First-principles data

DFT-HSE06 run on ZrMo₃C₂N₂ (space group C2/m, #12), (010) face, 7.4 Å film (remark: doubtful: it includes the strain energy of another functional's geometry) finished: γ_surf = 2.73 J m⁻²
DFT-r2SCAN run on YCu₄Al₂ (space group I4/mmm, #139) finished: lattice parameter along the a axis = 6.354 Å, unit-cell parameter c = 5.105 Å, D_calc = 6.397 g/cm^3, mean nearest-neighbor separation = 2.508 Å, shortest interatomic distance d_min = 2.417 Å
DFT-HSE06 run on Fr₃Sb (space group I4/mmm, #139) finished: calculated band gap = 0.48 eV
DFT-r2SCAN run on CuI2Br (space group P21/m) finished: electron effective mass m* = 1.73 mₑ
DFT-HSE06 run on Pb3TeO4I2 (space group Amm2), (010) surface, 11.4 Å film finished: mean nearest-neighbor separation = 2.333 Å, distance between the top and bottom atomic planes of the slab = 11.72 Å, shortest interatomic distance d_min = 1.869 Å
DFT-r2SCAN run on In₈PAs₆Sb (space group Fmm2, #42) finished: lattice parameter along the a axis = 8.684 Å, b-axis lattice constant = 17.36 Å, unit-cell parameter c = 12.27 Å
LAK run on In2B5N7 (space group Cm), Cd substituting for In (site 2 of 2), 16.7% Cd (remark: doubtful: the cells may differ in a second way, such as a distortion that only some of them made, so their differences needn't come from the stated change) finished: calculated maximum gap around the Fermi energy = 1.173 eV
PBEsol+DMFT run on ScTiMn₄ (space group F4̄3m, #216), Zr_Sc, 1 in 4 finished: highest long-lived on-site d-electron moment in the paramagnetic (PM) phase = 0.853 μ_B, highest instantaneous on-site magnetic moment of the d electrons = 2.226 μ_B